Simulation summary

MoPtRh (I4mm, no. 107)
functional: DFT (LDA)
density of states within about 0.2 eV of the Fermi energy: 0.797 states/eV per atom
avg. Fermi velocity vF: 4.923 10⁵ m/s

In6GaSnP6 (P1), close pair
functional: BEEF-vdW
remark: doubtful: it includes the strain energy of another functional's geometry
pair interaction energy E_int (negative values indicate attraction): -0.944 eV

YPd2Au8, (100) film, about 7 Å thick (on the ordered crystal's own axes), with Li for the outermost Au
functional: MVS
remark: doubtful
density of states within about 0.2 eV of the Fermi energy: 0.393 states/eV per atom

Si₂Y (P6/mmm, no. 191), tin-for-silicon substitution, 1 in 16
functional: HSE12
density of states within about 0.4 eV of the Fermi energy: 0.415 states/eV per atom

Sc₈Se (P-62m, no. 189)
functional: DFT-PBEsol
density of states within about 0.4 eV of the Fermi energy: 1.197 states/eV per atom

Pt₅SbZr (P4/mmm, no. 123), hafnium-for-zirconium substitution, 1 in 4
functional: DFT-r2SCAN
density of states within about 0.4 eV of the Fermi energy: 0.408 states/eV per atom

Sr2SnO4 (P42/ncm), H substituting for O (site 3 of 3), 1 in 16
functional: MACE-MPA-0 (machine-learned potential)
substitution energy E_sub: 4.1 eV

Ag₂Pt₃ (R-3m, no. 166)
functional: TM
remark: doubtful: it includes the strain energy of another functional's geometry
formation enthalpy: 0.0 eV/atom

F₇GaRbSc (Amm2, no. 38)
functional: DFT-PBEsol
εs: 10

NiSe, thin (110)-oriented layer, about 9 Å thick, with Te for the outermost Se
functional: DFT-HSE06
theoretical band-gap energy: 0.0 eV

AgCuLa₂ (P4/mmm, no. 123), (110)-oriented surface, 5.2 Å film
functional: DFT-r2SCAN
average nearest-neighbor distance: 2.902 Å
geometric slab thickness excluding atomic radii: 2.791 Å
shortest interatomic distance d_min: 2.853 Å

alpha-C₂SiTi₃, zirconium-for-titanium substitution (3-fold site), 1 in 24
functional: HSEsol
density of states within about 0.4 eV of the Fermi energy: 0.254 states/eV per atom

BaPdTe (P6₃/mmc, no. 194), strontium-for-barium substitution, 1 in 8
functional: DFT-r2SCAN
substitution energy E_sub: 0.3 eV

F₆K₂NaZn, thin (110)-oriented layer, about 9 Å thick, with Br for the outermost F
functional: DFT-PBEsol
average nearest-neighbor distance: 2.217 Å
thickness d from the bottommost to the topmost atom: 10.64 Å
shortest interatomic distance between a substituted site and the remainder of the film: 2.868 Å

AlGa3P2As2 (P-1)
functional: MS-B86bl
remark: doubtful: it includes the strain energy of another functional's geometry
enthalpy of mixing ΔH_mix from the P21/m end members Ga₂PAs and Al₂PAs: -6.018 meV per atom

CsInBr3 (P-1), (110) surface, 8.4 Å film
functional: DFT-PBEsol
E_surf: 0.2 J m⁻²

Cd5Pb3S2Se2Te4 (Fmmm)
functional: PET-OMAD-S (machine-learned potential)
remark: doubtful: the cell and its end members may not have kept one structure
enthalpy of mixing ΔH_mix from the Pmmm end members Pb₄SSeTe₂ and Cd₄SSeTe₂: 39.66 meV per atom

KNa2Ga3Te6 (C2/m)
functional: DFT (LDA)
density of states within about 0.4 eV of the Fermi energy: 0.403 states/eV per atom

As₄BeSn₂Zn (I-4, no. 82), lead-for-tin substitution (site 1 of 2), 1 in 10
functional: vdW-DF3-opt2
theoretical largest eigenvalue gap in the neighborhood of the Fermi level: 0.209 eV
theoretical energy gap between occupied and unoccupied states: 0.209 eV

Sr2ScO3Cl (P4/nmm), (100) surface, 4.1 Å film
functional: DFT-HSE06
valence band maximum below the vacuum level: 6.3 eV

Ca3Mg2Al7, (100) film, about 14 Å thick (on the ordered crystal's own axes)
functional: DFT-r2SCAN
remark: doubtful: a label or description may not fit the structure that was computed
density of states within about 0.2 eV of the Fermi energy: 0.398 states/eV per atom

Si3As4 (P-43m), neutral As vacancy, 28-atom cell, As-rich
functional: DFT-PBEsol
E_form: 2.1 eV

MnTiVW (F-43m, no. 216), (110)-oriented surface, 6.4 Å film
functional: DFT-r2SCAN
average nearest-neighbor distance: 2.534 Å
geometric slab thickness excluding atomic radii: 4.391 Å
shortest interatomic distance d_min: 2.452 Å

CZr₂ (R-3m, no. 166), (11-20)-oriented surface, 6.6 Å film
functional: DFT (LDA)
density of states within about 0.2 eV of the Fermi energy: 1.069 states/eV per atom

Nb₂O₆Ta (P4₂/mnm, no. 136), (001)-oriented surface, 4.4 Å film
functional: DFT-HSE06
workfunction: 2.8 eV

CrSbSe (P213), (001) surface, 12.6 Å film
functional: DFT-r2SCAN
E_surf: 0.7 J m⁻²

La₂RuSi (R3m, no. 160), (11-20)-oriented surface, 6.3 Å film
functional: DFT-HSE06
remark: doubtful: it includes the strain energy of another functional's geometry
E_surf: 0.9 J m⁻²

Ba3Ru2O7 (I4/mmm), Cl substituting for O (site 2 of 3), 14.3% Cl
functional: MS1
density of states within about 0.4 eV of the Fermi energy: 0.282 states/eV per atom
electron spin polarization in an energy window around EF: -61.72 %
total magnetization of the cell: 3.032 μB
largest on-site spin moment: 1.422 μB

Cs₂Li₂O₄Ti (P-1, no. 2), nitrogen-for-oxygen substitution (site 2 of 4), 1 in 16
functional: DFT-r2SCAN
a-axis length: 5.800 Å
lattice constant b: 5.916 Å
c-axis lattice parameter: 9.410 Å
average nearest-neighbor distance at the doped site: 1.917 Å
lattice volume change on a per-atom basis: 0.767 %

MnFe2Ni3 (P4/nmm)
functional: DFT-r2SCAN
remark: doubtful: it relaxed to a cell whose proportions differ from the given one's by over 8%
volume: 12 Å3/atom

CsCrTe2 (R3m), neutral Cr vacancy, 28-atom cell, from the pure elements
functional: revTPSS
remark: doubtful: it includes the strain energy of another functional's geometry
E_form: 2.2 eV

As2Se3 (C2/m), Ta substituting for As (6-fold site), 1 in 12
functional: r²SCAN+rVV10
substitution energy E_sub: -1.0 eV